First-principles data

## ZrTaPt8 (space group Cmmm)
HSE06 hybrid DFT results
computed band gap: 0.00 eV